Sc₂S₂Te [Immm] by DFT-HSE06 → m_e* 0.62 m₀
D024 TiPt₃ [P6₃/mmc], +3.38% shear, axes [0001] and [112̄0] by WC → density of states within about 0.4 eV of the Fermi energy 0.560 states/eV per atom
Pu₄SeS₃ [Pm3̄m], (001) biaxial strain, ε_∥ = +2.4%, ε_⊥ = 0 by DFT-r2SCAN → magnetic moment per atom 2.89 Bohr magnetons per atom
Mn₄N [Pm3̄m], (110) biaxial strain, ε_∥ = +3%, ε_⊥ = 0 by DFT-PBEsol (remark: doubtful) → nearest-neighbor distance averaged over all atoms 2.025 Å, distance from manganese to the closest atom in its first coordination shell 1.872 Å, longest Mn bond length in the first coordination shell 2.687 Å
BaSr3O3 [Imm2] by SevenNet-l3i5 (machine-learned potential) → volume 28.3 A^3/atom
WHf3O8 [Immm] by DFT-PBEsol → density of states within about 0.4 eV of the Fermi energy 0.494 states/eV per atom
YPt₂Sn [P6₃/mmc] by rMS-RPBEl → density of states within about 0.2 eV of the Fermi energy 0.429 states/eV per atom
Y₃AlO₆ [R3] by DFT-r2SCAN → ΔH_f -3.68 eV/atom